{"compound": "alpha-Al2O3", "space_group": "R-3c", "system": "Y on Al's site next to Zr on Al's site, charge -1, spin 1, about C1 symmetry, nucleus: O with 2 Al at 1.73 to 1.81 Å, 1 Y at 2.10 Å and 1 Zr at 2.14 Å, 2.14 Å from the atom with the most spin", "method": "r2SCAN on HSE06 geometries", "remark": "in a test radical the isotropic part was over 25% off the all-electron value", "¹⁷O isotropic hyperfine coupling constant [MHz]": -0.34, "uniaxial hyperfine constant b of the oxygen-17 nucleus (A∥ = a + 2b) [MHz]": 1.53}
{"compound": "monoclinic ZrO2", "space_group": "P21/c", "system": "Ca on Zr's site next to a vacancy of O, charge +1, spin 1/2, on the O site with 3 Zr at a mean 2.09 Å, about C1 symmetry, nucleus: O with 2 Zr at 2.15 to 2.25 Å and 1 Ca at 2.27 Å, with the most spin", "method": "r2SCAN on HSE06 geometries", "remark": "this charge is never the stable one; in a test radical the isotropic part was over 25% off the all-electron value", "¹⁷O isotropic hyperfine coupling constant [MHz]": -87.6, "uniaxial hyperfine constant b of the oxygen-17 nucleus (A∥ = a + 2b) [MHz]": -112}
{"compound": "monoclinic HfO2", "space_group": "P21/c, No. 14", "system": "Ta-H pair (Ta(Hf)–H(i)), charge +1, spin 1/2, about C1 symmetry, nucleus: O with 1 Ta at 2.09 Å and 3 Hf at 2.15 to 2.26 Å, 2.09 Å from the atom with the most spin", "method": "hybrid DFT (HSE06)", "remark": "this charge is never the stable one", "¹⁷O isotropic hyperfine coupling constant [MHz]": -0.49, "uniaxial hyperfine constant b of the oxygen-17 nucleus (A∥ = a + 2b) [MHz]": -7.22, "¹⁷O quadrupole coupling constant [MHz]": -1.25, "η_EFG": 0.78, "atomic spin population (Voronoi partitioning) [electrons]": 0.060, "integrated p spin density inside the atomic PAW sphere [electrons]": 0.020}
{"compound": "ordered Hf0.5Zr0.5O2", "space_group": "Pc, No. 7", "system": "F-N pair (F(O)–N(O)), polar orthorhombic phase, Hf and Zr in alternate (001) planes, charge +1, spin 1/2, on the O site with 1 Hf and 2 Zr at a mean 2.11 Å and the O site with 2 Hf and 1 Zr at a mean 2.11 Å, about C1 symmetry, nucleus: O with 2 Zr at 2.03 to 2.14 Å and 1 Hf at 2.14 Å, 2.82 Å from the atom with the most spin", "method": "r2SCAN on HSE06 geometries", "remark": "this charge is never the stable one; in a test radical the isotropic part was over 25% off the all-electron value", "¹⁷O isotropic hyperfine coupling constant [MHz]": -10.4, "uniaxial hyperfine constant b of the oxygen-17 nucleus (A∥ = a + 2b) [MHz]": -4.32}
{"compound": "β-Ga2O3", "space_group": "C2/m", "system": "Li on Ga's site next to interstitial Li, charge 0, spin 1/2, on the Ga site with 4 O at a mean 1.84 Å, about C1 symmetry, nucleus: O with 3 Ga at 1.85 to 1.99 Å, 2.5 Å from the atom with the most spin", "method": "hybrid DFT (HSE06)", "remark": "a lower, rearranged state exists", "¹⁷O isotropic hyperfine coupling constant [MHz]": -33.4, "uniaxial hyperfine constant b of the oxygen-17 nucleus (A∥ = a + 2b) [MHz]": -23.4, "¹⁷O quadrupole coupling constant [MHz]": 3.38, "η_EFG": 0.08, "atomic spin population (Voronoi partitioning) [electrons]": 0.133, "s-orbital spin population in the atom's PAW sphere [electrons]": 0.005}